Relaxed structures from a DFT study of these cases:
- an O vacancy with added S near the interface of orthorhombic Hf0.5Zr0.5O2(100) on amorphous SiO2
- an O vacancy near the interface of orthorhombic Hf0.5Zr0.5O2(100) on amorphous SiO2

They can include metastable forms and reference structures, such as a clean host or a free molecule. Learned potentials proposed many of the starting structures, and made any amorphous part.

A periodic cell (Hf25O173SSi37Zr25, charge +5, net moment 1 μB), relaxed in r2SCAN:
261
Lattice="11.3069 0 0 0.0483 11.343 0 0 0 25.8547" pbc="T T T"
O 6.701 1.061 0.094
O 9.275 1.826 0.172
O 2.803 6.026 0.154
O 4.867 7.694 0.216
O 7.206 8.82 0.243
O 0.256 6.732 0.306
O 2.428 10.939 0.345
O 4.84 4.091 0.373
Zr 9.093 4.076 0.832
Hf 1.044 4.923 0.806
Zr 2.457 1.833 0.853
Zr 11.306 8.602 1.08
Hf 3.522 9.319 1.051
Zr 4.618 5.842 1.186
Zr 6.827 10.699 1.195
Hf 10.469 0.599 1.343
Hf 5.92 2.755 1.283
Hf 8.225 7.396 1.353
O 8.803 10.697 1.704
O 4.266 1.566 1.75
O 10.902 3.67 1.763
O 6.555 6.2 1.827
O 1.828 8.443 1.925
O 0.953 1.082 2.412
O 7.706 3.313 2.356
O 2.055 3.419 2.386
O 5.379 10.078 2.405
O 9.948 7.915 2.505
O 8.891 5.601 2.553
O 11.075 10.216 2.628
O 6.522 1.015 2.68
O 3.316 5.595 2.685
O 4.15 7.955 2.686
O 0.744 6.092 2.941
O 9.807 1.607 3.042
O 5.325 3.946 2.998
O 7.517 8.601 2.993
O 3.041 10.71 2.984
Zr 4.645 0.492 3.548
Zr 0.306 2.84 3.498
Zr 7.046 5.109 3.555
Zr 2.418 7.284 3.566
Zr 9.288 9.685 3.62
Hf 7.989 1.811 3.902
Hf 10.316 6.294 3.923
Hf 5.667 8.556 3.928
Hf 1.287 10.867 3.897
Hf 3.456 4.054 3.957
O 3.523 1.957 4.47
O 10.381 4.233 4.48
O 5.835 6.498 4.492
O 8.124 11.106 4.48
O 1.368 8.794 4.579
O 0.555 1.261 4.975
O 7.349 3.549 5.004
O 9.626 8.081 5.024
O 5.079 10.296 4.998
O 1.675 3.544 5.176
O 2.77 5.784 5.16
O 8.486 5.838 5.201
O 10.739 10.35 5.182
O 6.133 1.284 5.254
O 3.992 8.024 5.361
O 9.201 2.013 5.679
O 4.736 4.239 5.665
O 0.185 6.501 5.725
O 7.02 8.81 5.68
O 2.533 11.074 5.725
Zr 2.314 1.783 6.181
Zr 9.191 4.082 6.171
Zr 0.11 8.611 6.185
Zr 6.876 10.875 6.165
Zr 4.621 6.267 6.259
Hf 10.389 0.606 6.46
Hf 5.996 2.889 6.526
Hf 8.193 7.434 6.512
Hf 1.367 5.095 6.605
Hf 3.676 9.635 6.591
O 6.49 6.355 7.134
O 8.678 10.831 7.132
O 10.933 3.944 7.247
O 4.138 2.054 7.386
O 1.877 8.748 7.359
O 0.84 1.058 7.536
O 7.766 3.413 7.649
O 5.447 10.189 7.602
O 9.902 7.994 7.67
O 11.016 10.182 7.71
O 6.595 1.149 7.846
O 1.917 3.294 7.795
O 3.147 5.533 7.772
O 8.879 5.697 7.838
O 4.258 7.968 8.011
O 5.46 4.103 8.223
O 9.849 1.622 8.301
O 0.771 6.298 8.342
O 3.197 10.857 8.406
O 7.564 8.609 8.473
Zr 7.083 5.264 8.8
Zr 9.232 9.806 8.808
Zr 4.897 0.535 8.899
Zr 0.188 2.76 8.882
Hf 3.635 3.606 8.861
Hf 1.273 10.662 8.863
Zr 2.469 7.306 8.955
Hf 8.015 1.948 9.164
Hf 10.23 6.546 9.162
Hf 5.719 8.67 9.242
O 6.019 6.664 9.832
O 3.692 1.793 9.99
O 10.694 4.568 9.999
O 1.557 8.884 10.002
O 8.398 11.317 10.042
O 1.05 0.979 10.079
O 5.521 10.484 10.221
O 7.441 3.712 10.29
O 9.568 8.315 10.343
O 10.848 10.412 10.257
O 1.725 3.498 10.412
O 8.563 5.998 10.429
O 6.314 1.599 10.491
O 9.566 2.315 10.681
O 4.561 4.151 10.654
O 2.504 6.101 10.779
O 11.305 6.821 11.001
O 4.507 8.276 11.047
Zr 4.473 6.134 11.155
Zr 2.314 1.765 11.447
Zr 9.083 4.218 11.438
Zr 0.091 8.821 11.445
Hf 10.078 0.535 11.521
Hf 0.886 5.119 11.489
O 7.134 9.095 11.601
Zr 6.916 11.331 11.691
Hf 5.983 3.249 11.922
Hf 8.393 7.435 11.908
O 6.265 5.371 12.178
O 0.391 1.44 12.513
O 10.785 3.84 12.538
O 1.874 9.91 12.516
O 8.484 0.48 12.615
Hf 5.437 8.741 12.72
O 3.429 0.901 12.909
O 10.602 10.328 12.857
O 5.968 1.512 12.983
O 8.802 5.695 13.009
O 9.921 8.069 12.999
O 1.913 3.366 13.069
O 7.896 3.458 13.141
O 4.48 3.623 13.283
O 4.64 6.868 13.337
O 2.175 7.71 13.251
Si 0.35 2.798 13.378
O 0.76 5.776 13.436
S 2.795 9.141 13.366
O 5.487 10.582 13.4
O 6.957 7.534 13.494
Si 6.077 6.147 13.609
Si 4.781 0.722 13.78
Si 10.095 9.33 14.04
Si 3.162 3.757 14.164
Si 8.185 4.712 14.204
Si 1.863 6.401 14.367
O 2.988 5.289 14.628
O 6.699 5.226 14.741
O 11.289 2.647 14.864
O 0.096 9.007 14.901
O 2.633 9.499 14.867
O 8.833 9.519 15.01
O 4.678 0.97 15.364
O 2.875 2.755 15.376
O 9.107 4.824 15.495
O 1.701 7.199 15.757
Si 1.386 8.775 15.802
O 0.255 0.294 16.103
Si 11.1 1.841 16.249
Si 4.044 2.147 16.343
O 9.432 7.362 16.346
O 9.515 1.832 16.492
O 5.064 3.393 16.52
Si 8.875 8.892 16.56
Si 9.506 5.789 16.786
O 10.943 5.186 17.213
O 1.289 9.507 17.195
O 0.609 2.721 17.317
O 7.421 8.984 17.265
O 9.978 9.791 17.336
O 7.488 3.139 17.368
Si 0.072 10.611 17.362
O 3.533 1.654 17.789
Si 6.042 3.689 17.793
Si 8.749 2.276 17.851
O 8.605 5.634 18.084
Si 11.173 3.879 18.185
O 6.097 5.25 18.216
O 8.331 0.924 18.59
O 0.112 0.206 18.651
O 9.779 3.207 18.694
Si 6.835 8.885 18.82
O 5.52 2.782 19.012
Si 7.355 5.878 19.066
O 5.228 8.902 19.086
Si 4.156 1.963 19.294
O 0.785 4.297 19.404
O 7.319 7.451 19.358
O 1.165 6.941 19.673
O 7.439 10.097 19.671
Si 8.25 0.074 19.956
O 4.549 0.581 19.998
O 0.478 9.456 19.987
Si 11.265 10.958 20.16
O 3.243 2.789 20.354
Si 1.163 5.486 20.397
O 2.943 8.766 20.445
O 7.514 5.108 20.47
O 9.718 10.943 20.522
Si 1.41 8.287 20.551
Si 4.546 8.782 20.576
O 7.648 1.063 21.048
O 2.643 5.255 20.975
O 5.08 4.457 21.13
O 0.702 0.527 21.192
O 5.069 7.459 21.347
Si 3.571 4.019 21.393
Si 4.566 0.194 21.582
O 5.016 9.983 21.563
Si 6.557 4.687 21.71
O 0.146 5.527 21.659
O 0.898 8.009 22.069
O 3.111 0.389 22.194
O 7.106 3.321 22.346
Si 7.048 1.718 22.36
Si 1.584 0.689 22.512
O 5.548 1.127 22.475
Si 0.355 6.659 22.795
O 6.431 5.833 22.853
Si 5.381 7.065 22.88
O 3.402 3.719 22.989
O 1.383 2.171 23.126
O 10.296 6.774 23.642
O 1.196 10.933 23.635
O 7.962 1.339 23.665
O 4.017 6.737 23.686
O 6.089 8.28 23.716
O 1.516 6.279 23.853
Si 2.537 2.864 24.046
Si 2.733 6.985 24.655
O 3.332 1.738 24.894
Si 7.892 1.867 25.161
Si 10.124 6.433 25.214
O 2.521 8.495 25.222
Si 5.824 8.701 25.224
Si 1.131 11.112 25.207
O 1.887 3.582 25.415
O 10.637 4.761 25.421
O 7.421 3.377 25.564
O 5.166 10.127 25.641
O 0.595 1.242 25.747
O 8.6 5.885 25.798
O 9.643 7.993 25.817
O 11.165 10.294 25.838

A periodic cell (Hf25O173SSi37Zr25, charge +6), relaxed in r2SCAN:
261
Lattice="11.3069 0 0 0.0483 11.343 0 0 0 25.8547" pbc="T T T"
O 6.678 1.055 0.085
O 2.781 6.015 0.062
O 9.247 1.837 0.198
O 0.243 6.748 0.24
O 4.856 7.69 0.194
O 7.181 8.829 0.233
O 4.81 4.06 0.331
O 2.379 10.919 0.329
Zr 2.411 1.812 0.844
Zr 9.069 4.074 0.813
Hf 1.026 4.941 0.778
Hf 3.48 9.289 0.981
Zr 4.584 5.82 1.114
Zr 11.241 8.593 1.058
Zr 6.775 10.693 1.185
Hf 10.43 0.588 1.334
Hf 5.888 2.74 1.259
Hf 8.174 7.381 1.316
O 8.753 10.698 1.7
O 4.225 1.568 1.753
O 10.874 3.671 1.75
O 6.519 6.175 1.789
O 1.788 8.427 1.847
O 7.665 3.302 2.349
O 0.896 1.071 2.41
O 2.011 3.384 2.389
O 5.329 10.079 2.403
O 8.847 5.585 2.527
O 9.881 7.912 2.477
O 3.227 5.576 2.554
O 11.025 10.206 2.62
O 6.475 1.014 2.684
O 4.098 7.953 2.678
O 0.673 6.093 2.87
O 5.278 3.958 2.964
O 7.46 8.594 2.98
O 2.99 10.723 2.993
O 9.76 1.599 3.051
Zr 4.59 0.487 3.534
Zr 0.249 2.829 3.481
Zr 7.005 5.093 3.52
Zr 2.35 7.274 3.497
Zr 9.22 9.691 3.59
Hf 7.935 1.809 3.9
Hf 3.409 4.051 3.872
Hf 10.26 6.293 3.881
Hf 5.611 8.556 3.912
Hf 1.236 10.87 3.887
O 5.804 6.497 4.447
O 3.495 1.958 4.478
O 10.341 4.234 4.478
O 1.291 8.798 4.51
O 8.058 11.098 4.485
O 0.514 1.261 4.994
O 7.293 3.542 5.008
O 2.743 5.759 4.998
O 9.561 8.079 4.99
O 5.04 10.304 5.017
O 1.64 3.529 5.153
O 8.444 5.829 5.184
O 10.666 10.369 5.181
O 6.088 1.285 5.294
O 3.973 8.03 5.393
O 4.68 4.211 5.647
O 0.164 6.528 5.635
O 9.148 2.003 5.694
O 6.968 8.811 5.699
O 2.499 11.087 5.733
Zr 11.334 8.624 6.121
Zr 2.301 1.801 6.171
Zr 9.142 4.065 6.155
Zr 4.586 6.229 6.189
Zr 6.837 10.877 6.172
Hf 10.364 0.625 6.469
Hf 5.911 2.883 6.549
Hf 1.321 5.101 6.488
Hf 8.132 7.412 6.479
Hf 3.662 9.664 6.58
O 6.435 6.329 7.135
O 8.645 10.838 7.143
O 10.896 3.943 7.209
O 1.843 8.712 7.206
O 4.076 2.033 7.439
O 3.034 5.708 7.522
O 0.816 1.104 7.558
O 9.823 8.007 7.628
O 7.673 3.427 7.677
O 5.421 10.194 7.655
O 11.009 10.193 7.729
O 1.897 3.385 7.833
O 8.84 5.684 7.826
O 6.542 1.165 7.912
O 4.192 8.024 8.135
O 0.657 6.354 8.212
O 9.795 1.676 8.334
O 5.333 4.119 8.293
O 3.127 10.838 8.415
O 7.505 8.581 8.544
Zr 2.321 7.397 8.695
Zr 7.032 5.218 8.782
Zr 9.178 9.81 8.79
Zr 4.842 0.512 8.932
Zr 0.154 2.799 8.889
Hf 1.206 10.8 8.913
Hf 3.544 3.577 9.002
Hf 10.184 6.524 9.112
Hf 7.967 1.96 9.212
Hf 5.685 8.673 9.326
O 5.854 6.533 9.813
O 1.496 8.894 9.924
O 3.584 1.738 10.012
O 10.744 4.584 9.977
O 8.316 11.335 10.003
O 0.867 1.071 10.12
O 2.756 5.798 10.096
O 9.581 8.232 10.286
O 10.739 10.423 10.259
O 5.405 10.466 10.318
O 7.455 3.743 10.384
O 8.53 5.984 10.421
O 1.738 3.432 10.477
O 6.276 1.619 10.589
O 9.566 2.345 10.791
O 4.57 4.019 10.844
O 0.181 6.792 10.971
Zr 4.433 6.035 11.185
O 4.585 8.069 11.162
Zr 9.196 4.269 11.446
Hf 1.198 5.163 11.383
Zr 11.316 8.804 11.35
Hf 10.186 0.574 11.577
Zr 2.326 1.652 11.586
O 7.074 9.067 11.551
Zr 6.911 0.004 11.7
Hf 8.287 7.429 11.864
O 1.968 10.847 11.918
Hf 6.054 3.261 12.068
O 6.121 5.481 12.356
O 8.58 0.329 12.613
O 0.345 1.662 12.57
O 11.043 4.258 12.627
O 2.531 6.237 12.679
Hf 5.436 8.806 12.8
O 9.806 8.145 12.861
S 2.091 9.727 12.908
O 10.8 10.3 12.923
O 3.678 1.097 12.981
O 8.787 5.767 13.003
O 3.499 9.313 13.039
O 6.189 1.57 13.139
O 2.032 3.417 13.153
O 8.033 3.515 13.18
Si 0.42 3.022 13.426
O 5.703 10.64 13.435
O 4.609 3.728 13.533
O 6.902 7.573 13.557
Si 6.101 6.175 13.837
Si 4.982 0.761 13.884
O 4.621 6.904 13.976
Si 10.119 9.27 14.017
Si 8.3 4.763 14.244
Si 2.996 6.511 14.232
Si 3.236 3.679 14.344
O 1.876 10.256 14.355
O 11.326 8.567 14.829
O 11.248 2.827 14.874
O 6.838 5.239 14.868
O 2.89 5.126 15.007
O 8.89 9.521 15.006
O 2.423 7.732 15.087
O 2.896 2.549 15.42
Si 1.448 8.978 15.416
O 4.819 0.903 15.473
O 9.278 4.891 15.48
O 0.206 0.374 15.998
Si 11.068 1.919 16.211
Si 4.077 2.04 16.433
O 9.42 7.382 16.426
O 9.486 1.903 16.459
O 5.012 3.358 16.591
Si 8.935 8.933 16.582
Si 9.552 5.817 16.843
O 1.394 9.58 16.875
Si 0.176 10.647 17.241
O 0.599 2.741 17.303
O 10.975 5.236 17.328
O 7.487 9.083 17.286
O 10.093 9.816 17.288
O 7.46 3.13 17.391
Si 6.017 3.666 17.847
O 3.555 1.552 17.869
Si 8.742 2.285 17.852
O 8.562 5.565 18.051
Si 11.186 3.873 18.225
O 6.058 5.231 18.253
O 0.31 0.197 18.55
O 8.357 0.907 18.564
O 9.783 3.197 18.705
Si 6.903 8.913 18.838
O 5.527 2.738 19.063
Si 7.345 5.865 19.061
O 5.296 8.941 19.106
O 7.363 7.446 19.301
Si 4.175 1.903 19.368
O 0.829 4.221 19.442
O 1.246 6.88 19.641
O 7.552 10.072 19.731
O 0.584 9.412 19.821
Si 8.365 0.066 19.944
Si 0.117 10.93 20.048
O 4.572 0.525 20.068
O 3.263 2.737 20.42
Si 1.197 5.444 20.401
O 9.878 10.976 20.413
O 7.518 5.115 20.471
Si 1.456 8.249 20.489
O 3 8.714 20.465
Si 4.603 8.758 20.585
O 2.658 5.212 21.02
O 0.899 0.434 21.108
O 7.796 1.042 21.065
O 5.103 4.416 21.166
O 5.151 7.418 21.314
Si 3.594 3.984 21.437
Si 4.629 0.141 21.649
O 0.129 5.532 21.615
O 5.061 9.927 21.614
Si 6.588 4.66 21.719
O 0.838 8.033 21.981
O 3.204 0.345 22.33
O 7.172 3.296 22.329
Si 7.14 1.693 22.351
Si 1.65 0.64 22.502
O 5.653 1.079 22.481
Si 0.318 6.685 22.732
O 6.463 5.798 22.872
Si 5.418 7.034 22.859
O 3.424 3.703 23.034
O 1.409 2.13 23.094
O 4.031 6.723 23.633
O 10.269 6.776 23.601
O 1.162 10.915 23.615
O 8.023 1.325 23.681
O 6.109 8.255 23.706
O 1.501 6.317 23.768
Si 2.526 2.839 24.05
Si 2.729 6.983 24.573
O 3.312 1.718 24.916
O 2.55 8.496 25.145
Si 7.879 1.862 25.163
Si 10.098 6.43 25.172
Si 5.81 8.697 25.197
Si 1.082 11.101 25.184
O 1.851 3.557 25.411
O 10.616 4.764 25.406
O 7.395 3.369 25.553
O 5.144 10.121 25.615
O 0.553 1.229 25.735
O 8.574 5.877 25.766
O 9.601 7.982 25.787
O 11.114 10.289 25.823

A periodic cell (Hf25O173SSi37Zr25, charge +6), relaxed in r2SCAN:
261
Lattice="11.3069 0 0 0.0483 11.343 0 0 0 25.8547" pbc="T T T"
O 6.728 1.087 0.082
O 2.83 6.033 0.141
O 9.294 1.879 0.229
O 4.914 7.686 0.173
O 7.236 8.836 0.233
O 0.277 6.755 0.3
O 2.433 10.931 0.325
O 4.845 4.092 0.395
Zr 2.468 1.847 0.841
Hf 1.067 4.941 0.781
Zr 9.118 4.108 0.851
Hf 3.536 9.292 0.944
Zr 11.302 8.622 1.08
Zr 4.643 5.862 1.17
Zr 6.834 10.717 1.168
Hf 5.948 2.772 1.29
Hf 8.236 7.412 1.349
Hf 10.482 0.621 1.351
O 4.283 1.581 1.736
O 8.807 10.721 1.706
O 10.926 3.704 1.782
O 6.577 6.203 1.84
O 1.853 8.462 1.874
O 0.958 1.108 2.422
O 7.725 3.342 2.389
O 2.075 3.44 2.394
O 5.394 10.122 2.398
O 9.95 7.938 2.504
O 8.915 5.617 2.558
O 4.189 7.973 2.623
O 11.081 10.236 2.627
O 6.543 1.047 2.68
O 3.341 5.621 2.67
O 0.759 6.127 2.941
O 5.344 3.949 3.031
O 7.521 8.625 2.992
O 3.047 10.745 3.021
O 9.819 1.623 3.073
Zr 4.641 0.531 3.522
Zr 0.321 2.861 3.505
Zr 2.445 7.331 3.519
Zr 7.069 5.118 3.561
Zr 9.288 9.715 3.605
Hf 7.989 1.84 3.92
Hf 3.47 4.074 3.939
Hf 10.338 6.312 3.914
Hf 5.666 8.608 3.894
Hf 1.284 10.903 3.895
O 3.512 1.976 4.458
O 10.39 4.249 4.506
O 5.865 6.545 4.502
O 1.327 8.808 4.536
O 8.115 11.12 4.491
O 0.553 1.296 5.006
O 9.619 8.099 5.009
O 5.094 10.356 5.018
O 7.357 3.573 5.053
O 2.789 5.82 5.113
O 1.701 3.571 5.203
O 8.481 5.848 5.189
O 10.719 10.393 5.191
O 6.176 1.331 5.272
O 3.956 8.098 5.271
O 9.198 2.029 5.734
O 4.729 4.26 5.709
O 0.194 6.517 5.73
O 6.991 8.834 5.703
O 2.493 11.087 5.734
Zr 0.094 8.633 6.147
Zr 2.351 1.813 6.199
Zr 9.196 4.092 6.177
Zr 4.618 6.335 6.187
Zr 6.892 10.926 6.16
Hf 10.418 0.644 6.484
Hf 8.175 7.43 6.481
Hf 3.694 9.705 6.535
Hf 5.946 2.9 6.569
Hf 1.413 5.133 6.578
O 8.692 10.864 7.142
O 4.18 1.847 7.242
O 6.453 6.327 7.23
O 10.98 3.98 7.257
O 1.914 8.73 7.301
O 0.857 1.104 7.588
O 9.894 7.991 7.611
O 7.723 3.457 7.736
O 3.179 5.65 7.683
O 11.041 10.195 7.708
O 5.463 10.258 7.657
O 8.886 5.685 7.774
O 6.604 1.191 7.923
O 2.003 3.357 7.879
O 4.334 7.955 7.86
O 0.837 6.374 8.34
O 9.847 1.695 8.404
O 5.361 4.039 8.399
O 7.559 8.575 8.42
O 3.162 10.827 8.411
Zr 7.08 5.21 8.818
Zr 2.531 7.463 8.837
Zr 9.232 9.799 8.751
Zr 4.818 0.689 8.891
Zr 0.219 2.798 8.889
Hf 1.256 10.695 8.907
Hf 3.509 3.941 9.135
Hf 10.278 6.442 9.054
Hf 5.723 8.775 9.106
Hf 7.977 1.992 9.271
O 3.604 1.923 9.958
O 10.722 4.525 9.958
O 1.385 8.838 9.963
O 8.357 11.341 10.006
O 0.97 0.91 10.194
O 2.794 5.74 10.2
O 6.178 6.662 10.16
O 9.547 8.13 10.177
O 10.708 10.356 10.241
O 8.593 5.914 10.273
O 5.103 10.511 10.318
O 1.69 3.424 10.545
O 7.421 3.753 10.484
O 4.084 8.046 10.459
O 6.284 1.568 10.585
O 9.501 2.333 10.904
O 4.624 4.173 10.944
O 6.842 9.172 11.108
O 0.157 6.711 11.173
Zr 4.506 6.144 11.346
Zr 9.195 4.309 11.447
Zr 11.153 8.711 11.389
Hf 10.185 0.529 11.529
Zr 2.362 1.655 11.544
Hf 7.946 7.464 11.479
Hf 1.264 5.135 11.554
Zr 6.979 0.011 11.697
Hf 4.832 9.301 11.968
O 2.724 10.412 12.018
Hf 6.024 3.318 12.288
O 0.355 1.556 12.547
O 11.016 4.19 12.648
O 9.21 8.549 12.638
O 8.628 0.217 12.654
O 5.795 5.354 12.76
O 2.704 5.956 12.834
O 8.711 6.023 12.777
O 5.92 7.695 12.834
O 3.727 1.139 12.91
S 2.13 9.314 12.869
O 10.871 10.288 12.871
O 3.333 8.405 13.075
O 6.292 1.524 13.185
O 1.986 3.265 13.175
O 7.895 3.828 13.295
O 5.544 10.612 13.264
Si 0.363 2.911 13.418
O 4.541 3.442 13.711
Si 5.003 0.753 13.849
Si 9.89 9.363 13.876
Si 5.808 6.482 13.955
Si 8.274 5.209 14.158
O 1.93 9.831 14.304
Si 3.128 3.431 14.446
Si 2.913 6.223 14.492
O 11.085 8.392 14.455
O 7.07 6.101 14.833
O 4.455 6.623 14.762
O 11.138 2.75 14.852
O 2.622 4.795 15.141
O 8.857 9.651 15.054
O 1.955 7.297 15.177
O 9.352 5.177 15.321
Si 1.135 8.653 15.297
O 4.849 0.8 15.444
O 2.785 2.24 15.465
O 0.223 0.354 15.975
Si 11.005 1.873 16.213
Si 4.043 1.856 16.443
O 9.428 1.78 16.481
O 9.515 7.555 16.535
O 4.864 3.262 16.563
Si 8.888 9.06 16.624
O 1.066 9.33 16.716
Si 9.541 5.948 16.791
O 7.371 3.154 17.209
Si 0.145 10.608 17.191
O 0.484 2.745 17.305
O 10.899 5.271 17.332
O 7.417 9.126 17.284
O 9.952 10.023 17.369
Si 5.931 3.644 17.747
Si 8.607 2.296 17.784
O 3.625 1.357 17.907
O 8.427 5.619 17.866
O 5.952 5.211 18.147
Si 11.06 3.891 18.207
O 0.574 0.041 18.498
O 8.09 1.003 18.572
O 9.63 3.234 18.634
Si 6.869 8.935 18.843
Si 7.246 5.859 18.934
O 5.537 2.727 19.007
O 7.243 7.426 19.246
O 5.278 9.043 19.162
Si 4.237 1.839 19.37
O 0.672 4.217 19.457
O 1.191 6.87 19.68
O 7.644 10.025 19.732
Si 8.332 0.103 19.893
O 0.433 9.351 19.973
Si 0.166 10.93 20.002
O 4.727 0.54 20.155
O 9.928 11.216 20.186
O 7.468 5.078 20.328
O 3.271 2.68 20.369
Si 1.138 5.416 20.404
O 2.953 8.762 20.419
Si 1.431 8.233 20.533
Si 4.554 8.796 20.613
O 2.622 5.147 20.945
O 0.932 0.411 21.097
O 7.791 0.936 21.134
O 5.076 4.402 21.104
O 5.076 7.432 21.317
Si 3.577 3.943 21.376
Si 6.576 4.643 21.613
Si 4.67 0.155 21.733
O 0.143 5.499 21.681
O 4.993 9.917 21.706
O 0.964 7.969 22.071
O 7.167 3.284 22.23
O 3.226 0.438 22.337
Si 7.167 1.687 22.374
Si 1.658 0.656 22.495
O 5.7 1.046 22.608
O 6.481 5.789 22.764
Si 0.383 6.639 22.795
Si 5.429 7.015 22.836
O 3.42 3.681 22.981
O 1.384 2.139 23.099
O 10.329 6.796 23.646
O 1.201 10.927 23.621
O 8.099 1.418 23.694
O 4.071 6.678 23.661
O 6.155 8.214 23.693
O 1.542 6.234 23.853
Si 2.527 2.846 24.025
Si 2.78 6.948 24.608
O 3.325 1.737 24.9
O 2.59 8.475 25.149
Si 7.931 1.912 25.184
Si 10.143 6.453 25.211
Si 5.876 8.688 25.179
Si 1.129 11.125 25.191
O 1.885 3.583 25.395
O 10.65 4.779 25.428
O 7.436 3.411 25.596
O 5.204 10.116 25.592
O 0.604 1.252 25.751
O 8.618 5.907 25.801
O 9.657 8.011 25.817
O 11.166 10.314 25.838
